Calculated properties

Crystal & Symmetry & System & Theory & Result \\
\hline
K$_{4}$BeP$_{2}$ & R$\bar{3}$m & missing Be atom & r2SCAN+rVV10 with HSE06 band edges & zero phonon line (hole capture at charge 0) 1.00 eV; relaxation energy (hole capture at charge 0) 0.55 eV; mean phonon energy (hole capture at charge 0) 28 meV; lower bound on the Huang Rhys factor (hole capture at charge 0) 19.9; classical barrier to nonradiative capture (hole capture at charge 0) 0.09 eV; emission peak if radiative (hole capture at charge 0) 0.45 eV \\
(001) CsNb(PO$_{4}$)$_{2}$ surface & C2/m & outermost layer half a plane of Cs, subsurface O, from the bulk band edges & HSE06 hybrid DFT & ionization potential 6.7 eV \\